Q: What does r2SCAN meta-GGA give for CuAlP4 (space group P41)?
A: The shear modulus is 51 GPa and the Young's modulus is 129 GPa.

Q: What does r2SCAN meta-GGA give for Y2Pd (space group I4/mcm)?
A: The shear modulus is 15 GPa and the Young's modulus is 43 GPa.

Q: What does r2SCAN meta-GGA give for Pt2CuAl (space group P4/mmm)?
A: The shear modulus is 92 GPa and the Young's modulus is 241 GPa.

Q: What does r2SCAN+rVV10 give for BaCa4Te5 (space group R-3m)?
A: The shear modulus is 25 GPa and the Young's modulus is 62 GPa.

Q: What does r2SCAN+D4 give for Sb2SeS2 (space group R-3m)?
A: The shear modulus is 20 GPa and the Young's modulus is 50 GPa.

Q: What does r2SCAN+rVV10 give for HgCd2TeSe2 (space group Cc)?
A: The shear modulus is 14 GPa and the Young's modulus is 38 GPa.

Q: What does r2SCAN meta-GGA give for Ti10Ge5N18 (space group Cm)?
A: The shear modulus is 105 GPa and the Young's modulus is 263 GPa.

Q: What does r2SCAN meta-GGA give for Hf10C6As5 (space group P63/mmc)?
A: The shear modulus is 123 GPa and the Young's modulus is 301 GPa.

Task: estimate the DFT (PBEsol) result for Sc3Nb2Si3 (space group P63/mcm).
Answer: shear modulus 91 GPa and Young's modulus 223 GPa

Q: What does r2SCAN meta-GGA give for GaAl7N8 (space group Cm)?
A: The shear modulus is 130 GPa and the Young's modulus is 323 GPa.

Task: estimate the r2SCAN meta-GGA result for Sc2TiTa2Si4 (space group Pnma).
Answer: shear modulus 102 GPa and Young's modulus 250 GPa

Task: estimate the r2SCAN meta-GGA result for Gd3ErTi4O14 (space group R-3m).
Answer: shear modulus 108 GPa and Young's modulus 276 GPa

Task: estimate the r2SCAN+rVV10 result for Rb2MgSiTe2Se2 (space group Fmm2).
Answer: shear modulus 13 GPa and Young's modulus 33 GPa

Q: What does r2SCAN meta-GGA give for Lu12V8C19 (space group R-3m)?
A: The shear modulus is 133 GPa and the Young's modulus is 320 GPa.

Q: What does r2SCAN+rVV10 give for chalcocyanite (CuSO4)?
A: The shear modulus is 38 GPa and the Young's modulus is 98 GPa.

Q: What does r2SCAN meta-GGA give for CsScIr5Ge2 (space group P4/mmm)?
A: The shear modulus is 53 GPa and the Young's modulus is 130 GPa.

Task: estimate the r2SCAN+rVV10 result for La7BiO12 (space group P3m1).
Answer: shear modulus 44 GPa and Young's modulus 118 GPa

Q: What does r2SCAN meta-GGA give for SrB2O2S2 (space group Pbcn)?
A: The shear modulus is 17 GPa and the Young's modulus is 44 GPa.

Task: estimate the r2SCAN meta-GGA result for Ti4GeSi3 (space group P21/m).
Answer: shear modulus 99 GPa and Young's modulus 243 GPa

Task: estimate the r2SCAN+rVV10 result for rock-salt SnAs (space group Fm-3m).
Answer: shear modulus 44 GPa and Young's modulus 111 GPa

Q: What does r2SCAN meta-GGA give for orthorhombic Ca2Si (space group Pnma)?
A: The shear modulus is 24 GPa and the Young's modulus is 60 GPa.

Task: estimate the r2SCAN meta-GGA result for Cu5Sn2S7 (space group C2).
Answer: shear modulus 29 GPa and Young's modulus 78 GPa

Q: What does r2SCAN meta-GGA give for KHf4Nb8C8Se8 (space group P3m1)?
A: The shear modulus is 32 GPa and the Young's modulus is 80 GPa.

Task: estimate the r2SCAN+rVV10 result for Nb8Sn3C6 (space group P-6m2).
Answer: shear modulus 95 GPa and Young's modulus 245 GPa